DFT results

## Rh₃Sb₂As₂ (P2₁/c, monoclinic)
r2SCAN results
average QTAIM charge of Rh: -0.35 e
average QTAIM charge of Sb: 0.45 e
average QTAIM charge of As: 0.08 e

## Fr₂NbIBr₅ (I4mm, tetragonal)
r2SCAN+rVV10 results
absolute value of the spin moment μ_S at the Nb site (SOC included): 0.70 μB
spin contribution to the total magnetic moment with SOC: 1.00 μB per formula unit

## La₂Zn₂Si₃ (Cmcm, orthorhombic)
r2SCAN results
Si–Si nearest-neighbor distance: 2.37 Å
first-neighbor distance r(Zn–Si): 2.45 Å
first-neighbor distance r(La–Zn): 3.13 Å
first-neighbor distance r(La–Si): 3.14 Å

## C₁₄H₁₂O₄S (Cc, monoclinic)
r2SCAN+rVV10 shifted to the HSE06 gap results
energy at which direct absorption first reaches 1 per micrometre: 3.56 eV
calculated onset–gap separation (E_onset − E_gap): 0.03 eV
energy at which direct absorption first reaches 10 per micrometre: 3.59 eV
direct-transition absorption coefficient α(589 nm): 0.00 per μm
ideal solar conversion efficiency of a 0.5 micron thick PV cell without phonon-assisted absorption: 1.0 %

## NaIn₃S₅ (Pbam, orthorhombic)
r2SCAN results
shear modulus: 27.6 GPa
modulus of elasticity in tension: 71.3 GPa
Poisson ratio (ν): 0.29
mass per unit volume: 4.52 g cm⁻³
bulk modulus: 57.1 GPa
elastic anisotropy index Aᵁ: 0.23

## Ba₂AuZn₃Ga₄ (P4̄m2, tetragonal)
r2SCAN results
EFG V_zz (Ba): 1.52 ×10²¹ V/m²
electric field gradient asymmetry η at the barium nucleus: 0.49
magnitude of C_Q(Ba): 8.68 MHz
highest nuclear quadrupole resonance frequency of barium: 4.51 MHz

## K₂CaPuO₆ (Fm3̄m, cubic)
r2SCAN + spin-orbit coupling results
spin splitting ΔE_VB: 0.00 meV
k-linear spin-splitting coefficient of the valence band: 0.00 eV Å
SOC-induced conduction-band spin splitting: 0.00 meV
spin-splitting coefficient α_CB: 0.00 eV Å

## Cs₂Au₂Tl (C2/c, monoclinic)
r2SCAN results
average interband ε₂ between 800 and 2500 nm: 13

## Ca2SnGe (P21/m)
r2SCAN results
EFG V_zz (Sn): -19.8 ×10²¹ V/m²
electric field gradient asymmetry η at the tin nucleus: 0.61
EFG V_zz (Ge): -10.2 ×10²¹ V/m²
electric field gradient asymmetry η at the germanium nucleus: 0.27
magnitude of C_Q(Ge): 48.5 MHz
highest nuclear quadrupole resonance frequency of germanium: 8.04 MHz

## K₂Zn₂TeO₆ (C2/m, monoclinic)
r2SCAN results
valence-band separation E_v1 − E_v2: 0.19 eV

## TiRhPt (P63/mmc)
r2SCAN results
ħω_p: 3.59 eV
√⟨v_F²⟩: 3.49 ×10⁵ m/s
product of resistivity and mean free path: 13.8 ×10⁻¹⁶ Ω m²
ω_p,min: 3.13 eV
maximum plasma frequency: 4.37 eV
ρλ along the most favorable axis: 8.50 ×10⁻¹⁶ Ω m²

## PdAg₂Zn₃ (Cmmm, orthorhombic)
r2SCAN results
average interband ε₂ between 800 and 2500 nm: 6.5

## CsHS2O7 (P-1)
r2SCAN + spin-orbit coupling results
r2SCAN band gap with spin-orbit coupling: 6.31 eV

## K2Sc2SnS6 (C2/m)
r2SCAN+rVV10 results
effective hole mass parallel to b: 0.64 m_0
a-axis hole mass m_h,a: 0.95 m_0
out-of-plane hole effective mass (⊥ ab): 31 m_0

## Ti₈WSb₂ (Immm, orthorhombic)
r2SCAN results
average QTAIM charge of Ti: 0.80 e
average QTAIM charge of W: -2.57 e
average QTAIM charge of Sb: -1.91 e

## CuFeAsO6 (C2/c)
r2SCAN+U results
elastic modulus c44: 36.5 GPa
elastic modulus c55: 45.1 GPa
elastic modulus c66: 94.6 GPa
elastic modulus c15: 42.1 GPa
elastic modulus c25: 2.6 GPa
elastic modulus c35: 43.6 GPa

## BiZrSi₂O₈ (I4̄m2, tetragonal)
r2SCAN results
unscreened Drude plasma energy: 2.37 eV
minimum Drude plasma frequency over polarization directions: 0.29 eV
lowest plasmon energy: 1.28 eV
interband absorption edge: 1.75 eV
width of the transparent window on the high-energy side of the plasmon: 0.47 eV
α_s (opaque sample): 76 %

## SrCaTe2 (R-3m)
r2SCAN+rVV10 results
electron effective mass: 0.36 m_0

## TiNbCo₂ (P4/mmm, tetragonal)
r2SCAN results
Ti 3d electron count per atom (filled states): 2.9
occupied Ti 3d band center relative to the Fermi level: -2.18 eV
Nb 4d electron count per atom (filled states): 4.4
occupied Nb 4d band center relative to the Fermi level: -2.44 eV
Co 3d electron count per atom (filled states): 7.7
occupied Co 3d band center relative to the Fermi level: -2.59 eV

## Pd₈Sb₂Te (C2/m, monoclinic), 121Sb Mössbauer spectrum
r2SCAN results
Sb isomer shift relative to InSb: 1.83 mm/s
e²qQ for Sb: -2.14 mm/s
EFG V_zz (Sb): 4.88 ×10²¹ V/m²
electric field gradient asymmetry η at the antimony nucleus: 0.70

## MnTa₃S₆ (P6₃22, hexagonal)
r2SCAN results
mean atomic volume: 18.3 Å3/atom

## Ba₂Cu₂F₇ (P1̄, triclinic)
r2SCAN shifted to the HSE06 gap results
589 nm refractive index along an indicatrix axis inclined at 36° to a: 1.20
index of refraction at 589 nm for polarization perpendicular to the ac-plane: 1.57
RI at 589 nm (44° from the c axis): 1.60

## CaAl3 (Pmmn)
r2SCAN results
intensity reflection coefficient at 450 nm: 69 %
intensity reflection coefficient at 550 nm: 65 %
intensity reflection coefficient at 633 nm: 64 %
intensity reflection coefficient at 650 nm: 64 %

## Y₃Co₄B₄C₃ (I4/mmm, tetragonal)
r2SCAN results
average Bader volume per Y atom: 13.0 Å3
average Bader volume per Co atom: 12.0 Å3
average Bader volume per B atom: 7.0 Å3
average Bader volume per C atom: 15.3 Å3

## Mn(SO₄)F (P1̄, triclinic)
r2SCAN+U results
shear modulus: 30.0 GPa
modulus of elasticity in tension: 75.4 GPa
Poisson ratio (ν): 0.26
mass per unit volume: 3.29 g cm⁻³
bulk modulus: 47.8 GPa
elastic anisotropy index Aᵁ: 2.4

## NpB2 (P6/mmm)
r2SCAN results
ħω_p: 4.16 eV
√⟨v_F²⟩: 3.62 ×10⁵ m/s
product of resistivity and mean free path: 11.5 ×10⁻¹⁶ Ω m²
ω_p,min: 3.99 eV
maximum plasma frequency: 4.50 eV
ρλ along the most favorable axis: 10.3 ×10⁻¹⁶ Ω m²

## BaLa₂O₄ (C2/c, monoclinic)
r2SCAN shifted to the HSE06 gap results
refractive index in the long-wavelength limit: 1.92
optical permittivity ε_opt: 3.70
refractive index at 589 nm: 1.96
long-wavelength Δn: 0.024
optical birefringence at 589 nm: 0.025
Abbe number: 35

## CsCo₂S₂ (I4/mmm, tetragonal)
r2SCAN results
Cs 5p electron count per atom (filled states): 6.0
occupied Cs 5p band center relative to the Fermi level: -9.39 eV
Co 3d electron count per atom (filled states): 7.6
occupied Co 3d band center relative to the Fermi level: -2.50 eV
S 3p electron count per atom (filled states): 5.0
occupied S 3p band center relative to the Fermi level: -4.01 eV

## HgB₂F₆ (C2/c, monoclinic)
HSE06 results
calculated lowest direct bandgap: 3.81 eV
calculated band gap including spin-orbit coupling: 3.71 eV
calculated smallest direct gap including spin–orbit coupling (SOC): 3.78 eV

## La₃RhGa (C2/m, monoclinic)
r2SCAN results
average QTAIM charge of La: 1.03 e
average QTAIM charge of Rh: -1.57 e
average QTAIM charge of Ga: -1.53 e

## C₂₅H₃₂N₂O₇ (P1, triclinic)
r2SCAN+rVV10 results
density of states effective mass for electrons: 17 m_0
effective density of states in the conduction band at 300 K: 1.8e+21 cm^-3
gap to the next-higher conduction band: 0.17 eV
hole DOS mass m_dh: 17 m_0
hole effective density of states (Nv) at 300 K: 1.8e+21 cm^-3
valence-band separation E_v1 − E_v2: 0.11 eV

## Fr₂SnTeS₂ (C2/m, monoclinic)
r2SCAN+rVV10 results
mean atomic volume: 40.5 Å3/atom